clean Ru(0001) compared with amorphous HfO2 with an OH density of 6.7 nm⁻², initial uptake of HfCl4 after the inhibitor diethyl sulfide (100 Pa; a full layer wherever it stays), precursor at 10 Pa by transition-state theory on optB88-vdW//r²SCAN+rVV10 (no better than guessing on published processes) (remark: r2SCAN+rVV10 missed its lab check on sticking probabilities; first steps on ideal surfaces, not a film's selectivity; one patch of a glass that a learned potential made; the limits are for a further step that takes 1 s or no time; this approach missed its lab check on selectivity; uptake on HfO2 may be too high; uptake on Ru(0001) is rough) → lower limit of log10 of the uptake rate on Ru(0001) over that on HfO2 (250 °C) -9.3, lower limit of log10 of the uptake rate on Ru(0001) over that on HfO2 (350 °C) -10.5, upper limit of log10 of the uptake rate on Ru(0001) over that on HfO2 (250 °C) 0.0, upper limit of log10 of the uptake rate on Ru(0001) over that on HfO2 (350 °C) 0.0